Calculated properties

When the (010) surface of PbBi (P21/m) (17.9 Å film) is calculated with PBEsol, the density of states within about 0.2 eV of the Fermi level is 0.501 states/eV per atom.
When the (100) Co<sub>2</sub>ZrSi<sub>2</sub> surface (I4/mmm, #139) (film thickness 7.4 Å) is calculated with PBEsol, the density of states within about 0.2 eV of the Fermi level is 1.013 states/eV per atom.
When a (010) thin film of TiRe (~9 Å thick ({110} of the parent cubic lattice)) is calculated with PBE, the density of states within about 0.2 eV of the Fermi level is 1.190 states/eV per atom.
When the (110) surface of Al (Fm-3m) (14.2 Å film) is calculated with PBE, the density of states within about 0.2 eV of the Fermi level is 0.428 states/eV per atom.
When the (11-20) ordered Si<sub>1.5</sub>Sn<sub>0.5</sub>C surface (P3m1, #156) (film thickness 3.5 Å) is calculated with PBE, the density of states within about 0.2 eV of the Fermi level is 0.414 states/eV per atom.
When the (110) Mo<sub>3</sub>MnAl<sub>2</sub> surface (P4mm, #99) (film thickness 8.7 Å) is calculated with PBEsol (remark: doubtful), the density of states within about 0.2 eV of the Fermi level is 0.719 states/eV per atom.
When the (0001) corundum-type titanium(III) oxide surface (R-3c, #167) (film thickness 9.3 Å) is calculated with PBE, the density of states within about 0.2 eV of the Fermi level is 1.064 states/eV per atom.
When NaSn2As2 (R-3m) is calculated with r2SCAN+SOC, the density of states within about 0.2 eV of the Fermi level is 0.303 states/eV per atom.